Calculated properties

Calculations on Ta5Nb (Cmmm) with r²SCAN yield a bare plasma frequency ω_pl of 7.97 eV, an rms band velocity at the Fermi level of 5.92 ×10⁵ m/s, a λ × ρ_0 of 4.86 ×10⁻¹⁶ Ω m², a min. plasma freq. of 7.59 eV, a maximum plasma energy ħω_p of 8.66 eV and a ρ_0λ along the best axis of 4.05 ×10⁻¹⁶ Ω m².

Calculations on Pt2VAl (P4/mmm) with r²SCAN yield a bare plasma frequency ω_pl of 3.54 eV, an rms band velocity at the Fermi level of 4.48 ×10⁵ m/s, a λ × ρ_0 of 20.4 ×10⁻¹⁶ Ω m², a min. plasma freq. of 2.76 eV, a maximum plasma energy ħω_p of 4.73 eV and a ρ_0λ along the best axis of 13.4 ×10⁻¹⁶ Ω m².

Calculations on CaAg2Zn (Pnma) with r²SCAN yield a bare plasma frequency ω_pl of 4.71 eV, an rms band velocity at the Fermi level of 6.39 ×10⁵ m/s, a λ × ρ_0 of 15.0 ×10⁻¹⁶ Ω m², a min. plasma freq. of 3.91 eV, a maximum plasma energy ħω_p of 5.90 eV and a ρ_0λ along the best axis of 10.2 ×10⁻¹⁶ Ω m².

Calculations on Ag3AsSe4 (P-43m) with r2SCAN+rVV10 yield a bare plasma frequency ω_pl of 1.65 eV, an rms band velocity at the Fermi level of 2.82 ×10⁵ m/s and a λ × ρ_0 of 62.3 ×10⁻¹⁶ Ω m².

With r2SCAN+rVV10, we obtain for Sr2SnGeSe5 (Cmc2_1) a bare plasma frequency ω_pl of 1.37 eV, an rms band velocity at the Fermi level of 3.36 ×10⁵ m/s, a λ × ρ_0 of 96.3 ×10⁻¹⁶ Ω m², a min. plasma freq. of 1.11 eV, a maximum plasma energy ħω_p of 1.74 eV and a ρ_0λ along the best axis of 63.9 ×10⁻¹⁶ Ω m².

Calculations on Ca2Ni3Ga (P63/mmc) with r²SCAN yield a bare plasma frequency ω_pl of 3.69 eV, an rms band velocity at the Fermi level of 3.77 ×10⁵ m/s, a λ × ρ_0 of 14.9 ×10⁻¹⁶ Ω m², a min. plasma freq. of 2.62 eV, a maximum plasma energy ħω_p of 5.20 eV and a ρ_0λ along the best axis of 8.53 ×10⁻¹⁶ Ω m².

With r²SCAN, we obtain for Y5ZrZn4 (P4/mmm) a bare plasma frequency ω_pl of 2.63 eV, an rms band velocity at the Fermi level of 2.59 ×10⁵ m/s, a λ × ρ_0 of 20.3 ×10⁻¹⁶ Ω m², a min. plasma freq. of 1.97 eV, a maximum plasma energy ħω_p of 2.90 eV and a ρ_0λ along the best axis of 17.5 ×10⁻¹⁶ Ω m².

Calculations on Y3Sb2S (Immm) with r2SCAN+rVV10 yield a bare plasma frequency ω_pl of 3.74 eV, an rms band velocity at the Fermi level of 7.05 ×10⁵ m/s, a λ × ρ_0 of 25.5 ×10⁻¹⁶ Ω m², a min. plasma freq. of 3.58 eV, a maximum plasma energy ħω_p of 4.04 eV and a ρ_0λ along the best axis of 23.5 ×10⁻¹⁶ Ω m².